Simulation summary

When Pb2MoO5 in C2/m is calculated with r²SCAN, the electron polaron level depth (E_CBM − ε_pol) is 1.70 eV and the electron self-trapping energy is 0.59 eV. When Ba2Mg7 in R-3m is calculated with r2SCAN+rVV10, the magnetic moment per atom is 0.00 Bohr magnetons per atom. When InSb (zinc blende, F-43m) is measured, the work function is 4.77 eV. When the (311) face of rock-salt indium(III) antimonide in No. 225 is calculated with r2SCAN+rVV10, the vacuum work function is 4.57 eV. We ran r2SCAN+rVV10 on Cu₆MnWSe₈ in No. 115 and found that its ΔHf is -0.34 eV/atom. We ran r²SCAN on MnAl₃₁O₄₈ in No. 1 (remark: the magnetic order is undecided) and found that its largest atom-resolved magnetic moment is 3.22 Bohr magnetons, its Js is 0.07 T and its min(E_non-FM) − EFM is 0.0 meV per magnetic atom. When InAsTe₃ in No. 11 is calculated with r2SCAN+rVV10, the volumetric mass density is 6.32 g/cm3, the E_hull (compound itself excluded from the hull) is 25 meV/atom, the cohesive energy is 2.84 eV/atom and the total DOS at the Fermi energy is 0.02 per eV per atom. We ran HSE on β-tungsten disilicide and found that its calculated minimum direct band gap is 1.14 eV. We ran r2SCAN+rVV10 on CaGeF₆ in No. 225 and found that its bulk modulus is 68 GPa. We ran r²SCAN on Ni2CrSe4 in Cm and found that its shear modulus μ is 34 GPa and its Young's modulus of elasticity is 89 GPa. We ran r²SCAN on Eu₃Rh in No. 62 and found that its degree of elongation of the equilibrium particle shape is 1.08, its flatness of the Wulff construction is 1.1, its mean surface energy of the equilibrium morphology is 0.65 J m⁻², its formation energy at a particle size of 5 nm is -0.172 eV/atom and its equilibrium morphology sphericity is 0.96. When the (0001) surface of BiAs in R3m is calculated with r2SCAN+rVV10, the specific surface energy is 0.49 J m⁻². We ran HSE on Ge₁₅VTe₈Se₈ in No. 1 and found that its calculated band gap is 0.89 eV.